Calculated properties

When the (001) surface plane of YNiGeSi (space group #63) (d_slab = 8.0 Å) is calculated with r²SCAN, the density of states within about 0.2 eV of the Fermi level is 0.467 states/eV per atom.

When the (10-10) surface plane of NiAs-type nickel polonide (d_slab = 10.8 Å) is calculated with v2-sregTM, the work function is 4.38 eV.

When Ca2Zn3 intermetallic (space group #71) is calculated with HSE06, the density of states within about 0.4 eV of the Fermi level is 0.461 states/eV per atom, the shear modulus (Hill average) is 25.78 GPa, the Young's modulus (Hill average) is 63.34 GPa and the Poisson's ratio (Hill average) is 0.229.

We ran LDA on a V_Hf× center in a sheet of Hf2TiSe2Te4 (calculated in a cell of 27 atoms) and found that its density of states within about 0.4 eV of the Fermi level is 0.319 states/eV per atom.

We ran MACE-MPA-0 (machine-learned potential) on Y5TaNbO12 (space group C2) and found that its bulk modulus is 145 GPa.

When the (0001) surface plane of Bi3Se3O (space group #176) (d_slab = 6.0 Å) is calculated with GAM, the density of states within about 0.2 eV of the Fermi level is 0.513 states/eV per atom.

When a Pt_Ni center in Ta2Rh5Ni intermetallic (space group #55) (on 1 of 4 sublattice sites) is calculated with HSE06, the density of states within about 0.4 eV of the Fermi level is 0.461 states/eV per atom.

We ran GAM on the (100) surface plane of LaCuIn3 intermetallic (space group #107) (d_slab = 9.0 Å) (remark: doubtful: it includes the strain energy of another functional's geometry) and found that its surface energy is 0.70 J/m².

When the (101) surface plane of Au2In intermetallic (space group #140) (d_slab = 11.4 Å) is calculated with PET-OMat-S (machine-learned potential), the surface energy is 0.56 J/m².

We ran TASK on the (100) surface of InGa4PAs4 (space group Imm2) (8.1 Å film) and found that its ionization potential is 5.11 eV.

When a Sn_In center (site 7 of 7) in In7GaP6As2 (space group #156) (on 1 of 21 sublattice sites) is calculated with PBEsol (remark: doubtful), the substitution energy is 0.70 eV.

When barium copper germanide (BaCu2Ge) (space group #12) is calculated with PBEsol+D3(BJ), the density of states within about 0.4 eV of the Fermi level is 0.438 states/eV per atom.

When chalcopyrite cadmium silicon diarsenide is calculated with r²SCAN, the computed widest gap near the Fermi level is 1.086 eV and the computed gap between filled and empty levels is 1.086 eV. Experiment gives it a band gap of 1.6 eV.

We ran SevenNet-l3i5+D3(BJ) (machine-learned potential) on Sn3GeSe4S4 (space group #1) and found that its bulk modulus is 15 GPa.

We ran r2SCAN+D4 on a V_Ra× center in radium strontium fluoride (RaSr2F6) (space group #139) (calculated in a cell of 36 atoms) and found that its net spin moment of the cell is 2 μB and its largest spin moment on one atom is 0.188 μB.

We ran PET-OMat-S (machine-learned potential) on Hf2FeCu intermetallic (space group #225) and found that its longitudinal speed of sound in a polycrystal is 4.064 km/s, its transverse speed of sound in a polycrystal is 1.898 km/s and its elastic Debye temperature is 251.9 K.